| crystal | symmetry | functional | remark | energy relative to the composition-weighted average of Mg2Si and Ca2Si in their Fm-3m forms [meV per atom] |
|---|---|---|---|---|
| CaMg3Si2 | Pn-3m | r2SCANh | doubtful: it includes the strain energy of another functional's geometry | 80.03 |
| Ca5Mg3Si4 | P-43m | r2SCANh | doubtful: it includes the strain energy of another functional's geometry | 6.618 |